Computed values

VTe [Cmcm]
functional: WC
largest on-site spin moment: 1.880 μB

ScPbIO<sub>6</sub> [P312]
functional: MACE-MPA-0 (machine-learned potential)
remark: without LO-TO splitting
highest optical phonon frequency at Γ: 663 1/cm

BeCdPb2As4 [I-4], -3.6% uniaxial strain along [110]
functional: PET-OMAD-S (machine-learned potential)
elastic strain energy: 5.993 meV atom⁻¹
uniaxial stress (tension positive): -1.988 GPa

pyrochlore PbSnO<sub>3</sub>, at 4 GPa
functional: DFT-r2SCAN
electronic DOS in a window of about ±0.4 eV centered on the Fermi energy: 0.558 states/eV per atom

AuScO<sub>2</sub> [R-3m]
functional: DFT-r2SCAN
C<sub>13</sub>: 112.9 GPa
C<sub>33</sub>: 383.0 GPa
C<sub>44</sub>: 18.02 GPa
polycrystalline Poisson's ratio ν (Hill average): 0.365
polycrystalline longitudinal sound velocity: 5.037 km s⁻¹
transverse acoustic velocity v<sub>T</sub> in polycrystalline form: 2.319 km s⁻¹

Be<sub>2</sub>Zn<sub>3</sub>S<sub>5</sub> [R3m], +1.2% uniaxial strain along [0001]
functional: DFT-PBEsol
average volume per atom: 17.3 Å3/atom

Ti5As3 [P63/mcm]
functional: SevenNet-0 (machine-learned potential)
average volume per atom: 16.0 Å3/atom

C<sub>2</sub>ZnN<sub>2</sub> [I-42d]
functional: PET-OMat-S+D3(BJ) (machine-learned potential)
average volume per atom: 20.8 Å3/atom

Pd<sub>3</sub>CoPtNi<sub>5</sub> [Pm], -1.5% biaxial strain in the (001) plane
functional: SevenNet-l3i5 (machine-learned potential)
elastic strain energy: 4.228 meV atom⁻¹
mean biaxial stress (tension positive): -3.634 GPa

α-WO<sub>3</sub> [P4/ncc]
functional: DFT-PBEsol
remark: doubtful: the cell's symmetry or starting geometry may have kept it from a lower structure
average electron effective mass: 0.24 m_0
measured: WO3 (P21/c): electron mass 0.9 m_e (298 K, approximate value)

Ti<sub>5</sub>Mo [Amm2]
functional: PET-OMat-S (machine-learned potential)
E<sub>form</sub>: 0.02 eV/atom

Sc<sub>2</sub>Au<sub>2</sub>Cd<sub>3</sub> [R-3m]
functional: AM05
calculated energy gap: 0.00 eV